Within PBEsol on r2SCAN+rVV10 geometries, a free film of body-centred tetragonal (P42/mnm) GaN (no adsorbates, from bulk and surface energetics alone) (remark: the same calculation in r2SCAN+rVV10 missed its lab check; rough under about 2 nm) is found to have a thickness below which it is more stable than the wurtzite (P63mc) phase (at that phase's density) of 1.4 nm.

the V_O + 2H defect close to the orthorhombic Hf0.5Zr0.5O2(100)/amorphous Al2O3 interface (0.7 Å from interface 1 on the amorphous Al2O3 side) was studied in hybrid DFT (HSE06) (remark: one site in one model; this method missed its lab check), where its transition level above valence band of orthorhombic Hf0.5Zr0.5O2 (+2/0) equals 3.84 eV.

an unsupported 6-cation-layer HfO2 (001) slab cleaved from the monoclinic P21/c phase ((2×1) slab cell, clean, 1 Ta-for-Hf and 1 N-for-O substitutions per 53 Å² surface unit cell, dopants in the surface cation plane) was studied in PBEsol on r2SCAN+rVV10 geometries (remark: the same calculation in r2SCAN+rVV10 missed its lab check), where its segregation energy from the film's middle (negative if favorable) equals -0.626 eV per Ta.

Within harmonic transition-state theory on optB88-vdW//rev-vdW-DF2, the reaction Ni(iPr-amd)2* → Ni(iPr-amd)* + iPr-amd* on Ni/Si-terminated NiSi(111) precovered with 1.3 N(CH3)2 per nm² (1.54 nm² cell, iPr-amd: N,N'-diisopropylacetamidinate) (remark: the same calculation in rev-vdW-DF2 missed its lab check on clean surfaces' barriers; the layer rearranges into a higher form than its reference, and a lower one may exist; the surface itself rearranges; DFT didn't follow the whole path; may be too fast, as any rise to the separated fragments isn't counted) is found to have a log10 of the forward rate constant in s⁻¹ (200 °C) of 5.6, a log10 of the forward rate constant in s⁻¹ (300 °C) of 6.7 and a log10 of the forward rate constant in s⁻¹ (400 °C) of 7.5.

Within DFT (r2SCAN), the calcium–vacancy complex (Ca_Al–V_Al) in AlN (aluminum nitride) (total magnetic moment 1 μB for q = +1 and 0 μB for q = 0) (remark: the same atoms are lower as another defect; such values missed their lab check) is found to have a relaxation energy (charge +1, from the geometry of charge 0) of 0.53 eV, a Huang Rhys factor (charge +1, from the geometry of charge 0) of 9.0, an effective phonon energy (charge +1, along the +1/0 configuration coordinate) of 45 meV, a relaxation energy (charge 0, from the geometry of charge +1) of 0.59 eV, a Huang Rhys factor (charge 0, from the geometry of charge +1) of 9.6 and an effective phonon energy (charge 0, along the +1/0 configuration coordinate) of 49 meV.

a 3-atom Zn cluster on Si(111), with one CH3 on each top Si atom (unreacted with the surface) was studied in r2SCAN+rVV10 (remark: this method missed its lab check; may include a change of the surface itself), where its energy of the heaped or upright form less the flat-lying form equals 0.17 eV.

Within LAK on r2SCAN geometries, a Zn atom (bonded to 3 O at 1.89 to 1.91 Å) in amorphous oxide of In and Zn in the atomic ratio 1:2 (non-defective cell, melt-quench realization 4) (remark: such values missed their lab check; a learned potential made the glass) is found to have a quadrupole coupling C_Q of ⁶⁷Zn of 53.2 MHz.

An O atom (bonded to 1 In and 2 Ga; 2.75 Å from the defect) at interstitial H (charge +1; as a hydroxyl; nearest metals Ga at 2.5 Å, In at 2.6 Å, Ga at 2.6 Å, Ga at 2.7 Å and In at 2.8 Å) in amorphous oxide of In and Ga in the atomic ratio 1:1 was studied in HSE06 on r2SCAN geometries (remark: such values missed their lab check; a learned potential made the glass; includes a lasting rearrangement of the glass), where its quadrupole coupling C_Q of ¹⁷O equals 5.97 MHz.

Within r2SCAN on r2SCAN+rVV10 geometries, a surface O atom (bonded to H and Si, and to Hf of the adsorbate; level with the adsorbate-free surface's top heavy atom) beside the adsorbed product of the step O-Hf(NEt2)3* + H2S → O-Hf(NEt2)2(SH)* + HNEt2 (earlier: Hf(NEt2)4 binds at O-H and loses NEt2 as HNEt2) on low-cristobalite SiO2 (101) facet terminated by single silanols at 4.9/nm² (coverage = 0.61/nm2) (remark: the product may have lower forms) is found to have a Bader charge of O (ground state) of -1.49 e and a Bader charge of O (with the core hole, counting its charge) of -0.94 e.

interstitial N in a heterostructure of amorphous ZrO2 between TiN(001) electrodes carrying 5.2 extra O per square nanometre (interface 1, 0.9 Å from the electrode's surface plane, 8.6×10¹³ /cm²) was studied in LAK (remark: one site in one model; not checked against measurements), where its formation energy at the electrode's Fermi level (against N2 molecules) equals 2.19 eV.

Within r2SCAN+rVV10, the reaction O-TiCl3* + H2O → O-TiCl2(OH)* + HCl (co-reactant's ligand exchange; following O-H* + TiCl4 → O-TiCl3* + HCl; the grafted Ti is bonded to two O of the surface) on (-111) surface of monoclinic HfO2, hydroxylated with 2.3 terminal and 2.3 bridging OH per nm² (simulation box cross-sectional area: 1.31 nm2) (remark: the saddle covers only part of the step) is found to have a change in the cell's outward dipole (at the transition state, from the surface before the step) of 0.30 e Å.

Within DFT (r2SCAN), interstitial O near the interface of amorphous HfO2 on amorphous InGaZn4O7 (0.3 Å into the amorphous HfO2 from interface 2, bonded to 1 O at charge +2, bonded to 1 Hf + 1 In + 1 Zn at charge -2) (remark: one site in one model; a metastable level in HSE06; includes a wider rearrangement of the stack; the defect moves or rebonds away from this site; not converged with the cell's size; the same calculation in HSE06 missed its lab check) is found to have a transition level above valence band of amorphous InGaZn4O7 (0/-1) of 1.21 eV.